First-principles data

Task: estimate the r2SCAN + spin-orbit coupling result for Cu3ScS3 in #148 (remark: The undoped crystal's own electrons and holes change the coefficient by 10 μV/K or more up to 10¹⁸ per cm³ at 900 K, and the second set's often at heavier doping and lower temperature too. Those values hang on the gap, and on giving electrons and holes the same relaxation time. r2SCAN usually makes a gap too narrow. HSE06 gives these bands a gap of 1.95 eV).
Answer: undoped thermopower S at 600 K with relaxation time inversely proportional to the DOS 707 uV/K and undoped thermopower S at 900 K with relaxation time inversely proportional to the DOS 493 uV/K

Q: What does DFT-r2SCAN give for MgCO3 in P321 (at 300 K)?
A: The lattice component of thermal conductivity (κl) is 9.5 W/(m·K), the isotopically pure lattice thermal conductivity is 9.6 W/(m·K), the phonon thermal conductivity for a grain size of 100 nm is 7.5 W/(m·K), the thermal diffusivity of the lattice is 3.6 mm²/s, the volumetric heat capacity at constant volume is 2.64 MJ/(m³ K) and the heat-capacity-weighted phonon–phonon linewidth in per cent of frequency is 1.3.
Measurements on MgCO3 (magnesite, R-3c) find a thermal conductivity of 5.83 W/(m K).

Q: What does DFT-r2SCAN give for LiSr3Be3(BO3)3F4 in #160 (at 600 K)?
A: The median heat-carrier MFP is 3.3 nm, the median group velocity of heat-carrying phonons is 2.6 km s⁻¹ and the median τph (heat carriers) is 1.2 ps.

Task: estimate the HSE06 + spin-orbit coupling result for conduction electrons in YS2 in #12.
Answer: Seebeck coefficient at 600 K and a carrier concentration of 1e+18 cm⁻³ -526 uV/K, Seebeck coefficient at 600 K and a carrier concentration of 1e+19 cm⁻³ -332 uV/K, Seebeck coefficient at 600 K and a carrier concentration of 1e+20 cm⁻³ -167 uV/K and Seebeck coefficient at 600 K and a carrier concentration of 1e+21 cm⁻³ -100 uV/K

Task: estimate the r2SCAN + spin-orbit coupling result for holes in the valence band of ScInF4 in #15.
Answer: peak thermoelectric power factor per relaxation time at 300 K 7.3 ×10¹⁰ W/(m K² s), peak thermoelectric power factor per relaxation time at 600 K 17 ×10¹⁰ W/(m K² s) and peak thermoelectric power factor per relaxation time at 900 K 25 ×10¹⁰ W/(m K² s)

Task: estimate the DFT-r2SCAN result for LaCrOS2 in #62 (at 600 K).
Answer: 100 × F_cubic/F_harmonic at classical thermal displacements 20, 4ph percentage of the scattering rate of heat-carrying modes 7 and off-diagonal contribution to lattice thermal conductivity in percent 6

Task: estimate the DFT-r2SCAN result for BaSi4O9 in #188 (at 600 K).
Answer: 100 × F_cubic/F_harmonic at classical thermal displacements 17, 4ph percentage of the scattering rate of heat-carrying modes 12 and off-diagonal contribution to lattice thermal conductivity in percent 28

Q: What does DFT-r2SCAN give for CuMg2GaSe4 in #121 (remark: signs depend on the cell's orientation)?
A: The NLO coefficient d14 is -4.44 pm/V.